Pd3Te2 (space group Cmcm), dilute Cu solute / DFT-r2SCAN (remark: it replaces Pd) / solution energy referenced to the solute chemical potential at saturation: 0.37 eV / ΔV: -1.4 Å³ per solute atom
tetragonal Pt5Co4 (space group I4/mmm, no. 139), isolated Zn solute atom / DFT-r2SCAN (remark: it replaces Co) / solution energy referenced to the solute chemical potential at saturation: 0.35 eV / ΔV: 2.6 Å³ per solute atom
rock-salt scandium monoselenide, isolated Cu solute atom / DFT-r2SCAN (remark: it replaces Se) / solution energy referenced to the solute chemical potential at saturation: 0.01 eV / ΔV: 0.0 Å³ per solute atom
cementite-type Pd3Si, isolated Rh solute atom / DFT-r2SCAN (remark: it replaces Pd) / solution energy referenced to the solute chemical potential at saturation: 0.13 eV / ΔV: -1.4 Å³ per solute atom
G-phase Co16Zr6Si7, isolated As solute atom / DFT-r2SCAN (remark: it replaces Si) / solution energy referenced to the solute chemical potential at saturation: 0.53 eV / ΔV: 1.9 Å³ per solute atom
E-phase NiTiSi, isolated As solute atom / DFT-r2SCAN (remark: it replaces Si) / solution energy referenced to the solute chemical potential at saturation: -0.11 eV / ΔV: 1.9 Å³ per solute atom
tetragonal MnCuSr2O3S (space group P4/nmm, no. 129), dilute F on the O site (F(O)) / DFT-r2SCAN / solution energy referenced to the solute chemical potential at saturation: 0.05 eV / ΔV: 4.3 Å³ per solute atom
trigonal Sn2Ti6O (space group P-3m1, no. 164), isolated Si solute atom / DFT-r2SCAN (remark: it replaces Sn) / solution energy referenced to the solute chemical potential at saturation: 0.67 eV / ΔV: -8.4 Å³ per solute atom
AuCu3-type YTl3 (space group Pm-3m), dilute Cu solute / DFT-r2SCAN (remark: it replaces Tl) / solution energy referenced to the solute chemical potential at saturation: 0.78 eV / ΔV: -14.6 Å³ per solute atom
vanadium aluminium carbide MAX phase, isolated Y solute atom / DFT-r2SCAN (remark: it replaces V) / solution energy referenced to the solute chemical potential at saturation: 2.02 eV / ΔV: 12.8 Å³ per solute atom
hexagonal pentatitanium trisilicide, isolated Ta solute atom / DFT-r2SCAN (remark: it replaces Ti) / solution energy referenced to the solute chemical potential at saturation: 0.07 eV / ΔV: -0.2 Å³ per solute atom
cubic Pd4Li15 (space group I-43d, no. 220), isolated Au solute atom / DFT-r2SCAN (remark: it replaces Pd) / solution energy referenced to the solute chemical potential at saturation: 0.03 eV / ΔV: 3.2 Å³ per solute atom
orthorhombic NbScB4 (space group Immm, no. 71), isolated Al solute atom / DFT-r2SCAN (remark: it replaces Nb) / solution energy referenced to the solute chemical potential at saturation: 0.15 eV / ΔV: -1.8 Å³ per solute atom
NiPd2Te2 (space group Ibam), dilute Mn solute / DFT-r2SCAN (remark: it replaces Pd) / solution energy referenced to the solute chemical potential at saturation: 0.43 eV / ΔV: 2.0 Å³ per solute atom / solute magnetic moment: 3.9 μB
fluorite-type cobalt disilicide, isolated Y solute atom / DFT-r2SCAN (remark: it replaces Si) / solution energy referenced to the solute chemical potential at saturation: 3.94 eV / ΔV: 16.6 Å³ per solute atom
orthorhombic scandium digermanide (ScGe2) (space group Cmcm, no. 63), isolated Fe solute atom / DFT-r2SCAN (remark: it replaces Ge) / solution energy referenced to the solute chemical potential at saturation: 1.36 eV / ΔV: -0.9 Å³ per solute atom / solute magnetic moment: 2.7 μB
δ-SnAu (space group P63/mmc, no. 194), isolated Se solute atom / DFT-r2SCAN (remark: it replaces Sn) / solution energy referenced to the solute chemical potential at saturation: 0.86 eV / ΔV: -1.8 Å³ per solute atom
tetragonal titanium trialuminide (TiAl3) (space group I4/mmm, no. 139), isolated Bi solute atom / DFT-r2SCAN (remark: it replaces Al) / solution energy referenced to the solute chemical potential at saturation: 1.19 eV / ΔV: 11.1 Å³ per solute atom
L12 Ni3Ge, isolated Pd solute atom / DFT-r2SCAN (remark: it replaces Ni) / solution energy referenced to the solute chemical potential at saturation: 0.60 eV / ΔV: 5.6 Å³ per solute atom
β-Al9Mn3Si, isolated Mg solute atom / DFT-r2SCAN (remark: it replaces Al) / solution energy referenced to the solute chemical potential at saturation: 0.37 eV / ΔV: 4.8 Å³ per solute atom
cubic ZnNiSb (space group F-43m, no. 216), isolated Sc solute atom / DFT-r2SCAN (remark: it replaces Zn) / solution energy referenced to the solute chemical potential at saturation: 0.56 eV / ΔV: 7.1 Å³ per solute atom
low-temperature Al11Mn4, isolated Mo solute atom / DFT-r2SCAN (remark: it replaces Mn) / solution energy referenced to the solute chemical potential at saturation: 0.36 eV / ΔV: 9.8 Å³ per solute atom
tetragonal yttrium tetraboride (YB4) (space group P4/mbm, no. 127), dilute O on the B site (O(B)) / DFT-r2SCAN / solution energy referenced to the solute chemical potential at saturation: 4.82 eV / ΔV: 4.1 Å³ per solute atom
L12 trinickel silicide, isolated As solute atom / DFT-r2SCAN (remark: it replaces Si) / solution energy referenced to the solute chemical potential at saturation: 0.21 eV / ΔV: 3.0 Å³ per solute atom